First-principles data

## Mn<sub>3</sub>FeAu<sub>8</sub>Zn<sub>4</sub> (No. 221)
PBEsol+DMFT results
largest long-lived d-shell local moment in the paramagnetic state: 3.656 μ_B
maximum short-time (τ = 0) d-shell moment: 3.759 μ_B